Computed values

compound; symmetry; case; functional; remark; ²⁷Al Fermi contact coupling A_iso [MHz]; ²⁷Al anisotropic hyperfine constant b (A∥ = a + 2b) [MHz]
wurtzite AlN; P63mc; Mo on Al's site, charge 0, spin 1/2, about Cs symmetry, nucleus: Al with 4 N at 1.87 to 1.91 Å, 2.84 Å from the atom with the most spin, mean of 2 alike; DD-PBE0 on HSE06 geometries; "the ground state is unsure; the isotropic part lacks core polarization"; 18.4; 0.82